First-principles data

Task: estimate the HSE06 on r2SCAN geometries result for an O atom (bonded to 2 In and 1 Ga; 3.94 Å from the defect) at an O vacancy (charge 0; the missing O was bonded to 3 In; nearest metals In at 1.9 Å, In at 2.0 Å, In at 3.0 Å, Zn at 3.3 Å and In at 3.6 Å) in amorphous InGaZnO4 of low density (4.75 g/cm³) (remark: such values missed their lab check; a learned potential made the glass).
Answer: quadrupole coupling C_Q of ¹⁷O 4.59 MHz